Computed values

Task: estimate the r2SCAN meta-GGA result for the 9 non-hydroxyl O atoms (those within 4 Å of the defect) at interstitial H (charge -1; as a hydroxyl; nearest metals Zn at 2.3 Å, In at 2.5 Å, In at 2.7 Å, In at 2.8 Å and In at 2.9 Å) in amorphous oxide of In and Zn in the atomic ratio 2:1 (remark: not checked against measurements; a learned potential made the glass; it may ionize in a larger cell; metals trap two of the electrons, and in HSE06 such forms are almost never as stable as charge +1; without the cell's charged background, about 0.2 eV higher per unit of positive charge).
Answer: average initial-state O 1s core-level binding energy shift relative to the same atoms in the defect-free structure -0.21 eV

Task: estimate the r2SCAN meta-GGA result for the 12 O atoms (those within 4 Å of the defect) at an O vacancy holding one H (charge -1; as H on metal; the missing O was bonded to 3 In and 1 Ga; nearest metals In at 2.0 Å, Ga at 2.1 Å, In at 2.2 Å, In at 2.2 Å and Zn at 3.3 Å) in amorphous In-Ga-Zn-O (In:Ga:Zn = 3:1:2) (remark: not checked against measurements; a learned potential made the glass; it may ionize in a larger cell; metals trap two of the electrons, and in HSE06 such forms are almost never as stable as charge +1; without the cell's charged background, about 0.2 eV higher per unit of positive charge).
Answer: average initial-state O 1s core-level binding energy shift relative to the same atoms in the defect-free structure -0.06 eV